{"compound": "(110)-oriented Al2CoCuRu2 surface", "space_group": "P4/mmm", "system": "8.2 Å thick", "method": "vdW-DF2", "remark": "doubtful: it includes the strain energy of another functional's geometry", "surface energy γ [J/m^2]": 1.41}
{"compound": "(110)-oriented AlCuNiTi surface", "space_group": "F-43m", "system": "10.4 Å thick", "method": "LDA", "remark": "doubtful: it includes the strain energy of another functional's geometry", "surface energy γ [J/m^2]": 2.19}
{"compound": "(100)-oriented Au2Gd2Sn surface", "space_group": "P4/mbm", "system": "3.9 Å thick", "method": "LDA+U", "remark": "doubtful: it includes the strain energy of another functional's geometry", "surface energy γ [J/m^2]": 1.32}
{"compound": "(010)-oriented ordered AlP0.6As0.4 surface", "space_group": "Cm", "system": "3.9 Å thick", "method": "r²SCAN", "surface energy γ [J/m^2]": 0.76}
{"compound": "(10-11)-oriented hexagonal close-packed Al surface", "system": "6.5 Å thick", "experiment": "Al (Fm-3m): mean surface energy = 1.14 J/m² (in ultra high vacuum or helium)", "method": "rev-vdW-DF2", "remark": "doubtful: it includes the strain energy of another functional's geometry", "surface energy γ [J/m^2]": 0.95}
{"compound": "(100)-oriented La5NiTe2 surface", "space_group": "Pbam", "system": "12.1 Å thick", "method": "GGA-PBEsol", "surface energy γ [J/m^2]": 0.76}
{"compound": "(110)-oriented BRh2Zn surface", "space_group": "Cmcm", "system": "8.4 Å thick", "method": "HISS", "remark": "doubtful: it includes the strain energy of another functional's geometry", "surface energy γ [J/m^2]": 2.11}
{"compound": "(10-10)-oriented Al3CuGe2Mg3 surface", "space_group": "P-62m", "system": "11.6 Å thick", "method": "AM05", "remark": "doubtful: it includes the strain energy of another functional's geometry", "surface energy γ [J/m^2]": 0.92}
{"compound": "(10-10)-oriented AlNi5 surface", "space_group": "P-62m", "system": "11.2 Å thick", "method": "LDA", "remark": "doubtful: it includes the strain energy of another functional's geometry", "surface energy γ [J/m^2]": 3.37}
{"compound": "(11-20)-oriented As2Ca2Ra surface", "space_group": "P-3m1", "system": "12.2 Å thick", "method": "vdW-DF-cx", "remark": "doubtful: it includes the strain energy of another functional's geometry", "surface energy γ [J/m^2]": 0.79}
{"compound": "(010)-oriented double perovskite BiLuO6Sr2 surface", "system": "8.9 Å thick", "method": "HSE06", "surface energy γ [J/m^2]": 1.18}
{"compound": "(11-20)-oriented MgN2Ti surface", "space_group": "R-3m", "system": "10.5 Å thick", "method": "GGA-PBEsol", "surface energy γ [J/m^2]": 2.55}
{"compound": "IrCo2NiGa4", "space_group": "R-3m", "system": "(11-20) surface, 10.3 Å film", "method": "r²SCAN+rVV10", "remark": "doubtful: it includes the strain energy of another functional's geometry", "surface energy γ [J/m^2]": 1.71}
{"compound": "(101)-oriented PdRuTi4 surface", "space_group": "P4/mmm", "system": "8.7 Å thick", "method": "WC", "remark": "doubtful: it includes the strain energy of another functional's geometry", "surface energy γ [J/m^2]": 2.55}
{"compound": "(110)-oriented full-Heusler GeMn2Ti surface", "space_group": "Fm-3m", "system": "4.1 Å thick", "method": "GGA-PBEsol", "remark": "doubtful", "surface energy γ [J/m^2]": 2.10}
{"compound": "(001)-oriented Pd12W surface", "space_group": "Im-3", "system": "11.0 Å thick", "method": "GGA-PBEsol", "surface energy γ [J/m^2]": 2.01}